At the GGA-PBEsol level, the (100) surface of Cd5S4Se (I-4) (18.6 Å film) shows an ionization potential of 5.84 eV. According to r²SCAN, Cu6 Pd5 Pt1(010) (Cmmm) (film thickness 6.3 Å) has a mean nearest-neighbour distance of 2.562 Å, a film thickness measured between the outermost atomic centers of 4.196 Å and a shortest interatomic distance of 2.560 Å. According to PBEsol+D3, a Si_Ga center (next to 1 In and 3 Se) in Ga1 In2 Se2 Te1 (P3m1) (16.7% Si substitution) has a calculated occupied-unoccupied gap of 0.000 eV. According to rev-vdW-DF2, Cu1 Sr2(101) (I4/mcm) (film thickness 5.1 Å) (remark: doubtful: it includes the strain energy of another functional's geometry) has an E_surf of 0.47 J/m². At the HSE06@PBE level, Ge1 O4 Si1(010) (Pc) (film thickness 14.2 Å) shows a calculated minimum direct energy gap of 4.967 eV. At the LDA level, a Ge_Ga center (next to 1 In and 3 S) in a sheet of Ga2 In2 S3 Se1 (25% Ge substitution) shows a calculated largest energy gap near the Fermi level of 0.743 eV and a calculated occupied-unoccupied gap of 0.000 eV. At the optB88-vdW level, a Zn_Al center (site 2 of 3) in Al6 Fe1 (Cmcm) (site fraction 1/24) (remark: doubtful: it includes the strain energy of another functional's geometry) shows a substitution energy E_sub of -0.05 eV. According to GGA-PBEsol, V5 W4 (I4/mmm) has a DOS within ~0.4 eV of E_F of 0.982 states/eV per atom.